We ran r²SCAN on the Ti-Cl complex formed by replacing two Mo atoms with one Ti and one Cl in Mo (space group Im-3m, #229) (108-site supercell, 2.60 Å apart, on lattice sites 3.15 Å apart, sharing 4 host neighbours) (remark: this method missed its lab check on indium's pairs in Cu and Ag) and found that its Eb (positive if bound) is 0.232 eV.